Sc$_{6}$S$_{5}$ (scandium sulfide) (#12), (110) facet, slab thickness = 5.2 Å
functional: DFT (PBEsol)
N(E) within ~0.2 eV of E$_{F}$: 0.929 states/eV per atom

intermetallic Ag$_{6}$Al (#12), (001) facet, slab thickness = 12.6 Å
functional: hybrid DFT (HSE06)
N(E) within ~0.2 eV of E$_{F}$: 0.235 states/eV per atom